Li4Fe5Sb3O16 in Cm, 121Sb Mössbauer spectrum by r2SCAN -> mean isomer shift δ with respect to InSb 6.87 mm/s
TbNi₂Sb₂ in #129, 121Sb Mössbauer spectroscopy by r2SCAN -> mean isomer shift δ with respect to InSb 1.41 mm/s
RuAgSb₆ in #12, 121Sb Mössbauer spectroscopy by r²SCAN+rVV10 -> mean isomer shift δ with respect to InSb -1.08 mm/s
Tl₂SbCl₃F₂ in #2, 121Sb Mössbauer spectroscopy by r²SCAN+rVV10 -> mean isomer shift δ with respect to InSb -7.45 mm/s